Simulation summary

Compound & Symmetry & Case & Theory & Result \\
\hline
tetragonal Rb$_2$N$_3$I & P4/mbm & - & HSE06 & computed energy gap 5.12 eV \\
orthorhombic Cu$_3$Ge & - & +3% biaxial strain in the (010) plane & SCAN & N(E) within ~0.2 eV of E$_F$ 0.271 states/eV per atom \\